Formula	Symmetry	System	Theory	Remark	Result
ScPd5Au2	Pbam	-	r2SCAN meta-GGA	-	magnitude of CQ(Au) 99.8 MHz; maximum gold nuclear quadrupole resonance (NQR) frequency 50.6 MHz
Mg3WO6	R-3	vacancy on the W sublattice, 3b lattice site, (x, y, z) = (0, 0, 0.5), growth limit where this defect forms most easily	r2SCAN with HSE06 band edges	-	defect formation energy ΔHD,q (q = -4, EF = EV) 19.55 eV; defect formation energy ΔHD,q (q = -5, EF = EV) 22.93 eV
Tl2Cr2AsS6	C2/m	-	r2SCAN + SOC	-	m_orb(Cr) for M ∥ [1 0 0.14] -0.021 μB
BaIr2Ga3	Cmcm	193Ir Mössbauer spectrum	r2SCAN meta-GGA	-	Ir quadrupole splitting -3.50 mm/s; EFG Vzz (Ir) -22.6 ×10²¹ V/m²; quadrupole asymmetry parameter for iridium 0.12
Be2Si2As3P	C2	-	r2SCAN meta-GGA	-	rms displacement of As along the a axis at 298 K 0.072 Å; root-mean-square displacement of arsenic atoms along b at 298 K 0.073 Å; r.m.s. amplitude of thermal vibration of As along the c-axis at T = 298 K 0.072 Å; rms displacement of P along the a axis at 298 K 0.072 Å; root-mean-square displacement of phosphorus atoms along b at 298 K 0.073 Å; r.m.s. amplitude of thermal vibration of P along the c-axis at T = 298 K 0.073 Å
Sr4MgIn	P4/mmm	-	r2SCAN meta-GGA	-	EFG Vzz (Mg) 0.10 ×10²¹ V/m²; magnitude of CQ(Mg) 0.460 MHz; maximum magnesium nuclear quadrupole resonance (NQR) frequency 0.138 MHz; EFG Vzz (In) -6.36 ×10²¹ V/m²; magnitude of CQ(In) 119 MHz; maximum indium nuclear quadrupole resonance (NQR) frequency 19.8 MHz
WP2 (010) with a TaAs (001) overlayer	-	-	r2SCAN+rVV10	the work of separation and contact potential missed their lab checks	ideal work of separation (W_sep) 1.38 J m-2; Φ(TaAs) − Φ(WP2) -0.72 eV
2D heterostructure BiTeI/BiTeCl	-	-	r2SCAN+rVV10 with HSE06 band edges	-	conduction-band edge of BiTeI above that of BiTeCl 0.521 eV
Zr2CuAuGa2	P3m1	-	r2SCAN meta-GGA	-	EFG Vzz (Au) 3.78 ×10²¹ V/m²; quadrupole asymmetry parameter for gold 0.00
LiHgO	C2/m	-	r2SCAN+rVV10	-	EFG Vzz (Hg) -66.4 ×10²¹ V/m²; quadrupole asymmetry parameter for mercury 0.14
defect chalcopyrite zinc gallium sulfide	-	interstitial Ga	r2SCAN with HSE06 band edges	-	transition level ε(3+/1+) measured from the VBM 2.25 eV; transition level ε(3+/1+) measured down from the CBM 1.30 eV
bismuth orthovanadate	Pbcn	interstitial vanadium	DD-RSH-CAM	further charges may be stable	transition level ε(5+/4+) measured from the VBM 0.81 eV; transition level ε(3+/1+) measured from the VBM 2.50 eV; transition level ε(3+/1+) measured down from the CBM 2.01 eV
Lu2WO6	P2_12_12_1	interstitial W	r2SCAN with HSE06 band edges	further charges may be stable; From another starting structure this defect rearranged the whole cell, so a lower form exists, its energies are upper limits, and its levels may be wrong	transition level ε(6+/5+) measured from the VBM 2.37 eV; transition level ε(6+/5+) measured down from the CBM 2.59 eV; transition level ε(5+/2+) measured from the VBM 2.94 eV; transition level ε(5+/2+) measured down from the CBM 2.03 eV; transition level ε(2+/1+) measured from the VBM 3.48 eV; transition level ε(2+/1+) measured down from the CBM 1.49 eV
basic lanthanum carbonate	P2_12_12_1	T = 300 K	r2SCAN meta-GGA	-	phonon thermal conductivity in the a direction inside one 100 nm grain 2.2 W/(m·K); single-grain lattice thermal conductivity κl (b axis, 100 nm grain) 1.6 W/(m·K)
La2TiAu3Ge4	P-4m2	-	r2SCAN + SOC	-	MCA constant 0.073 MJ/m³; anisotropy energy E_ani 0.096 meV per magnetic atom
NbMnP	Pnma	-	r2SCAN + SOC	-	MCA constant 0.12 MJ/m³; anisotropy energy E_ani 0.030 meV per magnetic atom
Cs2NaAu3(CN)6	P6_3/mmc	-	r2SCAN meta-GGA	-	EFG Vzz (Au) -90.5 ×10²¹ V/m²; quadrupole asymmetry parameter for gold 0.09; magnitude of CQ(Au) 1198 MHz; maximum gold nuclear quadrupole resonance (NQR) frequency 600 MHz
FeCo5Ga4	P4/mmm	-	r2SCAN + SOC	-	orbital magnetic moment of iron with spins along c 0.048 μB; orbital moment μL of Fe for spins parallel to the a axis 0.046 μB
Co2PdPt2	C2/m	-	r2SCAN + SOC	-	MCA constant 0.31 MJ/m³; anisotropy energy E_ani 0.066 meV per magnetic atom
Hf5IrZn4	P4/mmm	-	r2SCAN meta-GGA	-	EFG Vzz (Ir) -19.0 ×10²¹ V/m²; quadrupole asymmetry parameter for iridium 0.00; magnitude of CQ(Ir) 374 MHz; maximum iridium nuclear quadrupole resonance (NQR) frequency 187 MHz
CoNiPd	I4mm	-	r2SCAN + SOC	-	MCA constant 1.06 MJ/m³; anisotropy energy E_ani 0.12 meV per magnetic atom; μ₀H_a 2.8 T; magnetic hardness parameter 1.22; BH_max limit 179 kJ/m³
CaCoGa	P4/nmm	-	r2SCAN meta-GGA	-	maximum magnon propagation speed 84 km s⁻¹
YPtZn3	Cmcm	-	r2SCAN meta-GGA	-	EFG Vzz (Pt) -14.6 ×10²¹ V/m²; quadrupole asymmetry parameter for platinum 0.16
1L Bi2Se3 in contact with Ru (10-10)	-	-	r2SCAN+rVV10 with HSE06 band edges	the sheet didn't stay whole; this method failed a lab check: a barrier's change between two contacts, against spectra	φBn -0.566 eV